With DFT (PBEsol), we obtain for Hf5TiCuTe2 (space group Amm2) a density of states within about 0.4 eV of the Fermi level of 0.644 states/eV per atom and an energy of mixing from Hf6CuTe2 and Ti6CuTe2 in the P-62m structure of 22.61 meV/atom. Calculations on P substituting for S (site 3 of 3) in Sc2Ge3S3Te3 (space group R3m) (11.1% P) with r2SCAN meta-GGA yield a density of states within about 0.4 eV of the Fermi level of 0.246 states/eV per atom. Calculations on the W-Al compound W2Al5 (space group P4/mbm, #127) with mBEEF yield a density of states within about 0.4 eV of the Fermi level of 0.423 states/eV per atom. With HSE03, we obtain for a substitutional Ba impurity at the Sr site (Ba_Sr) in Sr-Pt-Sn compound Sr2Pt3Sn (space group R-3m, #166) (substituted fraction x = 1/8) a density of states within about 0.4 eV of the Fermi level of 0.388 states/eV per atom. With DFT-LDA, we obtain for yttrium cobalt tin germanide (YCo4Sn2Ge4) (space group I-42m, #121) a density of states within about 0.4 eV of the Fermi level of 0.514 states/eV per atom. Calculations on the Sr-Ca-Cu-Al compound SrCaCu4Al6 (space group P6/mmm, #191) with r2SCAN meta-GGA (remark: doubtful) yield a density of states within about 0.4 eV of the Fermi level of 0.297 states/eV per atom. With HSE06 hybrid DFT, we obtain for hafnium tungsten oxide (Hf11WO3) (space group P1, #1) (well-separated dopants) a density of states within about 0.4 eV of the Fermi level of 0.448 states/eV per atom. Calculations on a neutral Zr monovacancy (V_Zr) (site 5 of 5) in hafnium zirconium niobium nitride (HfZr5NbN7) (space group R3m, #160) (simulation box of 42 atoms) with DFT (PBEsol) yield a density of states within about 0.4 eV of the Fermi level of 0.322 states/eV per atom.